| crystal | system | method | remark | ¹⁷O quadrupolar coupling constant C_Q [MHz] |
|---|---|---|---|---|
| melt-quenched amorphous InGaZnO4 (quench rate 3 K/ps) | O atom (bonded to 3 In; 1.77 Å from the defect) at interstitial H (charge -1; as a hydroxyl; nearest metals Ga at 2.4 Å, In at 2.5 Å, In at 2.8 Å, In at 3.2 Å and Zn at 3.3 Å) | LAK on r2SCAN geometries | such values missed their lab check; a learned potential made the glass; it may ionize in a larger cell; metals trap two of the electrons, and in HSE06 such forms are almost never as stable as charge +1; includes a lasting rearrangement of the glass; the sign means little, as η is near 1 | 3.96 |